1. PbPd₂Lu₂Li₂Si (space group R3m): SCAN0 theoretical bandgap 1.21 eV
2. CdHf₄C₂As (space group P-6m2): rMGGAC optical reflectance for 589 nm light 43.11 %, extinction coefficient κ (λ = 589 nm) 2.293, RI at 193 nm 1.886, extinction coefficient κ (λ = 193 nm) 1.749